Formula & Space group & System & Functional & Remark & Result \\
\hline
CsCl-type RhIn & - & - & PBEsol & - & N(E) within ~0.2 eV of EF 0.619 states/eV per atom; mean Fermi speed 3.987 10⁵ m/s \\
La₄AuGa & P4/mmm & - & LDA+SOC & - & N(E) within ~0.2 eV of EF 1.217 states/eV per atom \\
Cu₃Au₂Sn & C2/m & -2% equibiaxial strain in (010) & PBEsol & - & N(E) within ~0.2 eV of EF 0.310 states/eV per atom; energy relative to the unstrained structure 1.999 meV per atom; ⟨σ∥⟩ (tension positive) -0.947 GPa \\
VWN₂ & Pmm2 & - & revTPSS & - & N(E) within ~0.2 eV of EF 0.471 states/eV per atom; mean Fermi speed 3.967 10⁵ m/s \\
SrMn2Bi2 & P-3m1 & - & HSE06 & not the ground state & N(E) within ~0.2 eV of EF 0.030 states/eV per atom; spin polarisation of the electronic states near the Fermi level -49.14 %; Hill shear modulus 22.42 GPa; Young's modulus (Voigt–Reuss–Hill average) 56.30 GPa; C11 72.28 GPa; C12 26.12 GPa \\
Hf₂Mo & P-3m1 & - & PBEsol & - & N(E) within ~0.2 eV of EF 1.184 states/eV per atom; Hill shear modulus 39.43 GPa; Young's modulus (Voigt–Reuss–Hill average) 108.6 GPa; C11 202.0 GPa; C12 143.6 GPa; C13 102.1 GPa \\
Hf₄ZnSnC₂ & P-6m2 & - & LDA+SOC & - & N(E) within ~0.2 eV of EF 0.475 states/eV per atom \\
OsTlOCl₄ & C2/m & - & SCAN+rVV10 & - & N(E) within ~0.2 eV of EF 0.412 states/eV per atom \\
ZrPt₂In & Fm-3m & - & r2SCAN & - & N(E) within ~0.2 eV of EF 0.547 states/eV per atom; mean Fermi speed 6.356 10⁵ m/s \\
Al₄Pt₂GaGe & P-6m2 & - & WC & - & N(E) within ~0.2 eV of EF 0.266 states/eV per atom \\
InGa3AsSb3 & R3m & -3% biaxial strain in the (0001) plane & HSE06 & - & N(E) within ~0.2 eV of EF 0.030 states/eV per atom; energy relative to the unstrained structure 20.19 meV per atom; ⟨σ∥⟩ (tension positive) -3.909 GPa \\
MgSc₂Pd₃ & P4/mmm & at 2.5 GPa & PBEsol & doubtful & N(E) within ~0.2 eV of EF 0.483 states/eV per atom \\
WNi₃ & Pm-3m & - & rev-vdW-DF2 & - & N(E) within ~0.2 eV of EF 1.593 states/eV per atom; mean Fermi speed 1.778 10⁵ m/s; spin polarisation of the electronic states near the Fermi level 36.49 %; largest on-site spin moment 0.769 Bohr magnetons \\
ScPdAgZn & F-43m & - & PBEsol & - & N(E) within ~0.2 eV of EF 0.525 states/eV per atom; mean Fermi speed 6.171 10⁵ m/s; Hill shear modulus 28.45 GPa; Young's modulus (Voigt–Reuss–Hill average) 79.11 GPa; C11 136.0 GPa; C12 112.7 GPa \\
FeRh₂In & P4/mmm & -4.5% [100] uniaxial strain & N12 & - & N(E) within ~0.2 eV of EF 0.783 states/eV per atom; mean Fermi speed 2.580 10⁵ m/s; spin polarisation of the electronic states near the Fermi level -68.22 %; largest on-site spin moment 3.006 Bohr magnetons; energy relative to the unstrained structure 5.751 meV per atom; axial stress under uniaxial loading (tensile positive) -3.376 GPa \\
IrAgCu2 & P4/mmm & - & HSE06 & - & N(E) within ~0.2 eV of EF 0.594 states/eV per atom; mean Fermi speed 5.088 10⁵ m/s; Hill shear modulus 46.94 GPa; Young's modulus (Voigt–Reuss–Hill average) 127.9 GPa; C11 212.3 GPa; C12 146.3 GPa \\
SrPd & R-3m & on the lattice of SrCu & vdW-DF-C09 & - & N(E) within ~0.2 eV of EF 0.610 states/eV per atom; mean Fermi speed 3.119 10⁵ m/s \\
Au₂CuAl & Cmmm & fixed Pd₂CuAl cell & r2SCAN & - & N(E) within ~0.2 eV of EF 0.239 states/eV per atom; mean Fermi speed 11.51 10⁵ m/s; Drude ħω_p (rms average over x, y and z) 8.430 eV; (ρλ)_avg over directions 8.615 10⁻¹⁶ Ω m² \\
Mg₂CdCuS₄ & R3m & - & r²SCAN+SOC & - & N(E) within ~0.2 eV of EF 0.596 states/eV per atom \\
Zn6Ag2B & Fm-3m & - & BEEF-vdW & doubtful & N(E) within ~0.2 eV of EF 0.381 states/eV per atom \\
TaRh₂Al & P4/mmm & - & LDA & - & N(E) within ~0.2 eV of EF 0.491 states/eV per atom; mean Fermi speed 6.053 10⁵ m/s \\
WNbMoAl & P4mm & fixed TiNbMoAl cell & PBEsol & - & N(E) within ~0.2 eV of EF 0.947 states/eV per atom; mean Fermi speed 2.861 10⁵ m/s; Drude ħω_p (rms average over x, y and z) 4.125 eV; intraband plasma frequency ωp (E ∥ ab) 4.208 eV; (ρλ)_avg over directions 10.45 10⁻¹⁶ Ω m²; (ρλ)_ab 10.25 10⁻¹⁶ Ω m² \\
palladium cobalt oxide (CoPdO₂) & R-3m & fixed RhPdO₂ cell & r²SCAN+rVV10 & - & N(E) within ~0.2 eV of EF 0.199 states/eV per atom; mean Fermi speed 4.437 10⁵ m/s \\
Pb₂MnO₃ & Immm & - & rMS-RPBEl & not the ground state & N(E) within ~0.2 eV of EF 0.181 states/eV per atom; spin polarisation of the electronic states near the Fermi level 13.10 %; largest on-site spin moment 3.371 Bohr magnetons \\
ZnIr2Sn2 & P-3m1 & - & r²SCAN+D3(BJ)-ATM & - & N(E) within ~0.2 eV of EF 0.347 states/eV per atom \\
In₂Al₂N₃As & Pmm2 & - & HSE03 & - & N(E) within ~0.2 eV of EF 0.098 states/eV per atom \\
HgPb₃S₃Se & Pmmm & - & mBEEF & - & N(E) within ~0.2 eV of EF 0.084 states/eV per atom \\
HfMoNiSi₂ & I-4m2 & fixed HfCoNiSi₂ cell & vdW-DF-C09 & - & N(E) within ~0.2 eV of EF 0.677 states/eV per atom \\
ditantalum silicide (Ta₂Si) & I4/mcm & under biaxial strain of +2.4% in the (110) plane, other dimensions fixed & OFR2 & - & N(E) within ~0.2 eV of EF 0.563 states/eV per atom; energy relative to the unstrained structure 28.26 meV per atom; ⟨σ∥⟩ (tension positive) 11.41 GPa \\
Co₃Cu & I4/mmm & - & HSE03 & - & N(E) within ~0.2 eV of EF 0.462 states/eV per atom; spin polarisation of the electronic states near the Fermi level -53.32 %; largest on-site spin moment 2.138 Bohr magnetons \\
Mg2NbPd3 & P4/mmm & - & HSE06 & - & N(E) within ~0.2 eV of EF 0.348 states/eV per atom; Hill shear modulus 62.74 GPa; Young's modulus (Voigt–Reuss–Hill average) 161.7 GPa; C11 229.2 GPa; C12 63.54 GPa; C13 100.1 GPa \\
LaPd₂B₂C & I4/mmm & - & HSE06 & - & N(E) within ~0.2 eV of EF 0.283 states/eV per atom \\